First-principles data

With r2SCAN+rVV10, we obtain for Si-doped monoclinic ZrO₂ (P21/c) with 6.25% of cation sites substituted (coherent with the (111) plane of the polar phase at +1% biaxial strain, in its own most stable orientation, one SQS supercell (Zr₃₀Si₂O₆₄)) (remark: not checked against measurements; the monoclinic phase is strongly distorted) a mean static dielectric constant at fixed strain of 30.8, a clamped out-of-plane static permittivity, long axis ≈55° and twofold axis ≈55° from the film normal, normal within its acute angle of 23.6, a mean high-frequency relative permittivity of 4.76, an ε_min^S (static, smallest principal value) of 18.3, an ε_2^S (static, ε_1^S ≤ ε_2^S ≤ ε_3^S, principal values) of 26.3 and a maximum principal static dielectric constant, strain-clamped of 47.9.
Calculations on the Na interstitial at an extrinsic (111) SF in elemental silicon in Fd3̄m, no. 227 (charge state +1) with HSE06 on r2SCAN geometries (VASP) (remark: not checked against measurements) yield a minimum segregation energy over sites in or beside the fault (negative for attraction) of -0.709 eV.
With HSE, we obtain for wz-AlN:Be,Ge with 25% Be and 25% Ge as percentages of all cation sites (fully relaxed, single Al₂₄Be₁₂Ge₁₂N₄₈ SQS) (remark: the same calculation in r2SCAN+rVV10 missed its lab check) an electromechanical coupling factor kt² of 2.6 %.
With PW6B95-D3(BJ)//ωB97X-D3(BJ), we obtain for the reactant complex of the gas-phase reaction Al(CH3CH(CH3)O)(CH3)2 + B(OH)(OSiH3)2 → Al(OB(OSiH3)2)(CH3CH(CH3)O)(CH3) + CH4 (singlet; second reactant: a molecular model of boron's hydroxyl; surface modeled: silica) (remark: not checked against measurements) a ΔH(298 K) relative to separated reactants of -121.3 kJ/mol.
With r²SCAN, we obtain for an additional germanium atom in the amorphous Ti₃₇Al₂₇C₃₆ matrix (geometry-optimized from the largest cavities, site average) (remark: not checked against measurements; a learned potential made the glass) a dissolution energy relative to bulk Ge of 0.50 eV.
With LAK on r2SCAN geometries, we obtain for an O atom (bonded to 1 Ga and 2 Zn; 2.70 Å from the defect) at an O vacancy (charge 0; the missing O was bonded to 1 In and 2 Zn; nearest metals In at 1.8 Å, Zn at 1.8 Å, Zn at 2.2 Å, Zn at 2.8 Å and In at 3.4 Å) in amorphous In-Ga-Zn-O (In:Ga:Zn = 1:1:2) (remark: such values missed their lab check; a learned potential made the glass) a ¹⁷O quadrupole coupling constant (C_Q) of 4.04 MHz.
With HSE06-D3(BJ)//r2SCAN+rVV10, we obtain for the etch step CF4(g) → CF3 (on 1 O) + F (on 1 Hf) (CF4 breaking its C-F bond) on adsorbate-free m-HfO₂(1̄11) (surface area of 1.31 nm² per cell) (remark: not checked against measurements) an activation energy from the adsorbed state of 2.26 eV, a relative energy of the transition state, with the separated reactants as zero of 1.98 eV, an activation energy of the reverse reaction of 4.04 eV and an overall activation barrier (maximum energy increase from any state to a subsequent one) of 2.26 eV.
With transition-state theory on ωB97M-V//PBE0-D3(BJ), we obtain for the gas-phase reaction Ru(iPr-amd)2(CO)2 + H2 → RuH(iPr-amd)(CO)2 + HiPr-amd (iPr-amd: N,N'-diisopropylacetamidinato) (remark: not checked against measurements; oxidative addition wasn't searched) a log10(k_obs/s⁻¹) under pseudo-first-order conditions, 100 Pa co-reactant, 200 °C of -9.6, a log10(k_obs/s⁻¹) under pseudo-first-order conditions, 100 Pa co-reactant, 300 °C of -7.2 and a log10(k_obs/s⁻¹) under pseudo-first-order conditions, 100 Pa co-reactant, 400 °C of -5.5.
With ωB97X-D3(BJ), we obtain for gaseous CF3SF5⁻ (doublet, anion of: trifluoromethylsulfur pentafluoride) a Hirshfeld spin population ρ_spin(C) of 0.03 and a Hirshfeld spin population ρ_spin(S) of 0.27.
With ωB97M-V without VV10//ωB97X-D3(BJ), we obtain for gaseous SiMe3(NH2) (name: aminotrimethylsilane) a dipole moment of 0.72 D.
With optB88-vdW//r2SCAN+rVV10, we obtain for the reaction Ru(tmm)(CO)3 → Ru(tmm)(CO)2* + CO* (Ru(tmm)(CO)3 = tricarbonyl(trimethylenemethane)ruthenium) at a full inhibitor layer of trimethoxy(propyl)silane (bound by Si(nPr)(OMe)3 → SiC5H13O2* + CH2O* + ½ H2; 2.0 per nm²), less one molecule per cell, on clean (110) surface of molybdenum (A = 1.54 nm² per cell) (remark: not checked against measurements; the inhibitors move aside, over an unknown barrier) a transition-state level, with the zero of energy at the separated reactants of -4.08 eV, an activation barrier from the adsorbed state of 0.61 eV, a TS energy on the inhibited surface relative to that on the uninhibited surface, each at its best site of 0.42 eV and an energy of the adsorbed products relative to the separated reactants of -4.08 eV.
With rev-vdW-DF2, we obtain for atomic Co adsorbed on Co/Si-terminated CoSi(100) precovered with 13.7 Si per nm² (in-plane cell area 1.17 nm²) a shortest interfacial Co–Si bond, adsorbate Co to surface Si of 2.22 Å and a shortest Co-Co bond length at the adsorbate/surface interface of 2.68 Å.
With r²SCAN, we obtain for the Σ41 (443)[1-10] symmetric tilt grain boundary in fcc Ir (remark: this method missed its lab check; a lower structure may exist) a grain boundary energy (γ_gb) of 1.471 J m-2 and an excess volume per area, ΔV/A of 0.22 Å.
With ωB97X-D3(BJ), we obtain for the gas-phase silylation MoCp(CO)2(NO) + SiH4 → Mo(SiH3)(CO)2(NO) + CpH an activation entropy ΔS‡ at 298 K and 1 bar for the singlet pathway from isolated reactants of -157.7 J/(mol K) and a zero-point energy correction to the activation enthalpy from separated reactants (singlet pathway) of 4.0 kJ/mol.
With RPBE//rev-vdW-DF2, we obtain for the reaction NiF* → Ni* + F* on Si-terminated NiSi2(111) (remark: this method puts whole depositions too far uphill) a reaction energy for separately adsorbed reactants and products of -1.56 eV.
With rev-vdW-DF2, we obtain for *SiHI → *SiH + *I on TaSi₂(101̄2) (Si-terminated) (remark: this method missed its lab check) a forward activation barrier from the adsorbed reactant of 0.48 eV.